{"compound": "hexagonal niobium disilicide", "space_group": "P6₂22", "system": "interstitial B (Bᵢ) diffusion, rate-limiting saddle for diffusion confined to the (001) plane, B bonded to 2 Si and 1 Nb, with host Si atoms pushed off their ideal sites", "method": "r²SCAN", "minimum B-Si distance [Å]": 1.89, "minimum B-Nb distance [Å]": 2.21, "d(B–V_Si) with the vacancy at the nearest ideal Si site [Å]": 0.79, "jump length of B [Å]": 2.41}